Compound  Case  Theory  Remark  Result
C_O point defect close to the interface of amorphous Al<sub>2</sub>O<sub>3</sub> on amorphous InGaZnO<sub>4</sub>  3.5 Å into the amorphous InGaZnO4 from interface 2  HSE06  one site in one model; shallow levels aren't counted; includes a wider rearrangement of the stack  stable charge state across the a-InGaZnO<sub>4</sub> band gap 6 e
free-standing (011) slab of polar orthorhombic (Pca21) Hf<sub>0.5</sub>Zr<sub>0.5</sub>O<sub>2</sub> with 8 cation layers  polar axis c, Hf and Zr in alternate planes, at -3% biaxial strain, with 1 × (OH⁻ added on the positive face and H⁺ added on the negative face) per 35 Å² cell  one-shot HSE06 on r²SCAN+rVV10 orbitals and geometries  not checked against measurements; the bare film is only metastable; it may have no barrier to the lower form; sensitive to the arrangement of H; only metastable  change in ionization potential relative to the bare film (from the bulk VBM, averaged over both surfaces) -0.45 eV
gaseous SiCl2(NH3)  name: amminedichlorosilicon  binary-encounter-Bethe (BEB) theory on G0W0 levels//ωB97X-D3(BJ)  not checked against measurements  k<sub>ion</sub> (Maxwellian electrons, k<sub>BT</sub> = 2 eV) 6.1e-16 m³/s; k<sub>ion</sub> (Maxwellian electrons, k<sub>BT</sub> = 3 eV) 4.3e-15 m³/s; k<sub>ion</sub> (Maxwellian electrons, k<sub>BT</sub> = 5 eV) 2.4e-14 m³/s; k<sub>ion</sub> (Maxwellian electrons, k<sub>BT</sub> = 10 eV) 1.1e-13 m³/s
adsorbate-free InAs(110)  reaction GeH4(g) → GeH3* + H* (dissociative adsorption; GeH3 goes to the In atom and H to the As atom) at two bonded surface atoms (bare In and bare As), 1.57 nm² cell  ωB97M-V//r²SCAN+rVV10  r2SCAN+rVV10 missed its lab check on barriers  energy barrier measured from the adsorbed state 1.59 eV; relative energy of the transition state (zero = separated reactants) 1.22 eV; reverse barrier 1.43 eV; max(E<sub>j</sub> − E<sub>i</sub>) over all states i and later states j of the reaction path 1.59 eV